First-principles data

At the r2SCAN + SOC level, Ca2Mn2As2N (I4/mmm, no. 139) shows an orbital moments (spins along c, Mn) of 0.002 μB and an orbital moments (spins along a, Mn) of 0.010 μB.
At the r2SCAN shifted to the HSE06 gap level, K2Cd2IrO6 (C2/m, no. 12) shows a direct absorption at 589 nm of 45 per μm.
According to DFT-r2SCAN, PdAuZn4 (C2/m, no. 12) has a quadrupole coupling size (Au) of 57.9 MHz and a highest NQR line (Au) of 32.2 MHz.
At the r2SCAN with hybrid band edges level, a-Al0.8B0.2O1.5 on top of 4H-SiC (remark: a learned potential made the glass; this method failed a lab check: barrier for electrons) shows an electron barrier of 1.241 eV.
According to HSE06 + SOC, electrons in the conduction band of ordered HgGe0.5Si0.5As2 (I-4, no. 82) has a Seebeck coefficient at 300 K (doping 1e+18 per cm³) of -72 μV/K and a Seebeck coefficient at 300 K (doping 1e+19 per cm³) of -30 μV/K.
According to r2SCAN + SOC, CrRu (Cmmm, no. 65) has a magnetic anisotropy constant of 0.0060 MJ/m³ and a magnetic anisotropy energy of 0.0010 meV per magnetic atom.
At the DFT-r2SCAN level, VNi4Al3 (P4/mmm, no. 123) (remark: The state that began with all its spins parallel has lost its moments, and lies 3.5 meV per spin above this order in r2SCAN, which is far less than parallel spins do in the model. So its spins don't follow the model, and none of these values can be relied on) shows a fastest magnon speed of 31 km/s.
According to r2SCAN with HSE06 band edges, the point defect B(Mg) in MgO (Fm-3m, no. 225) has a transition level below conduction band (0/-1) of 0.24 eV.